Simulation summary

## 4H-SiC (P63mc), B on C's site next to interstitial O, 4H polytype, charge +2, spin 1/2, on the quasi-cubic site of C, about Cs symmetry, nucleus: C with 4 Si at 1.86 to 1.91 Å, 3.13 Å from the atom with the most spin, mean of 2 alike
HSE06 hybrid DFT results
A_iso(¹³C): 5.46 MHz
b(¹³C) (where A∥ = a + 2b): 4.06 MHz
Voronoi atomic spin population ρ: 0.035 electrons
integrated s spin density inside the atomic PAW sphere: 0.001 electrons
p-projected spin magnetization within the atom's PAW sphere: 0.020 electrons